Q: What does ωB97M-V//ωB97X-D3(BJ) give for the gas-phase dissociative ionization e⁻ + CF3CH2OCF2CHF2 → CHF2CF2OCHCF3 + H⁺ + 2 e⁻ (parent molecule: 1,1,2,2-tetrafluoroethyl 2,2,2-trifluoroethyl ether)?
A: The thermochemical threshold E_th(0 K) is 17.69 eV.

Q: What does rev-vdW-DF2 give for one boron atom incorporated on the cobalt sublattice of CoSi2 at 1.9 Å below the Co/Si-terminated (110) face?
A: The height h of B above the top atoms of the bare surface is -1.93 Å, the B displacement from the ideal lattice site is 0.01 Å, the r(B–nearest Si) is 2.26 Å, the Bader charge on B is -1.41 e and the maximum displacement of the host atoms is 0.13 Å.

Task: estimate the LDA on r2SCAN+rVV10 geometries result for a free-standing (111) film of 5 cation layers cut from polar orthorhombic (Pca21) Hf0.5Zr0.5O2 (polar axis c, Hf and Zr in alternate planes, with 1 H2O taken up on each face and 1 × (H⁺ taken off on the positive face and H⁺ added on the negative face) per 45 Å² cell) (remark: not checked against measurements).
Answer: γ_surf (mean of both faces, relative to the crystal and free H2O at 0 K) 0.82 J m-2, ΔE vs. bulk m-phase (P21/c) and free H2O at 0 K 275.8 meV per cation, bulk energy of the parent phase with respect to monoclinic P21/c bulk 43.3 meV per cation and ΔE_ads per cell for H2O on the clean film (negative for exothermic adsorption) -4.360 eV

Task: estimate the RPBE//r2SCAN+rVV10 result for the reaction GaCl3(g) → GaCl2* + Cl* (dissociative adsorption; the two halves go to the two atoms of one dimer) at whichever two nearby dimer atoms give the lowest path (bare Si and bare Si) on clean Si(001)-(2×1) (2.36 nm² supercell) (remark: not checked against measurements).
Answer: ΔE_rxn from the separated reactants to the product -2.03 eV